* amorphous InGaZnO4, O atom (neighbours In at 2.04 Å (which has 4 O), Zn at 2.08 Å (5 O), In at 2.10 Å (6 O)), defect-free, quenched sample 5, 1 eV broadening, energy scale calibrated to ZnO's measured peak: r2SCAN with half a core hole (remark: such values missed their lab check; a learned potential made the glass) photon energy at which the O K-edge absorption cross section first reaches 0.25 Mb 531.25 eV, center of gravity of the O K-edge absorption from 528 to 548 eV 538.42 eV, O K-edge XAS peak position (1st of 4 peaks) 533.3 eV, O K-edge absorption peak energy (2nd of 4 peaks) 538.3 eV, E_peak (O K-edge absorption, peak 3 of 4) 540.0 eV, X-ray absorption peak energy Ep (O K edge, 4th of 4 peaks) 543.8 eV